DFT results

PBEsol gives Al3PSb2 in Imm2 (+1.5% biaxial strain in the (001) plane) a V/N of 26.4 Å^3/atom.
PET-OMAD-S (machine-learned potential) predicts that rhombohedral InGa<sub>4</sub>Sb<sub>3</sub>As<sub>2</sub> in No. 160 has a C<sub>44</sub> of 22.90 GPa, a Hill-averaged Poisson ratio of 0.288, an empirical-model Hv of 3.776 GPa, a polycrystalline longitudinal sound velocity of 3.897 km/s, an isotropic aggregate V<sub>S</sub> of 2.127 km/s and a θ<sub>D</sub> from elastic constants of 234.6 K.